DFT results

[r2SCAN molecular dynamics] GaAs(110) with one OH on each top Ga and one H on each top As, recoil ejection of AsH from the surface, surface-normal impulse toward the vacuum on all of AsH, linked to the slab by 3 As–Ga bonds, its As located 2.08 Å below the uppermost atom, 1.35 nm² cell at 0 K (remark: not checked against measurements): estimated outward translational kinetic energy of emitted AsH far from the surface, given a recoil of 8.669 eV = 0.84 eV, estimated outward translational kinetic energy of emitted AsH far from the surface, given a recoil of 9.712 eV = 1.93 eV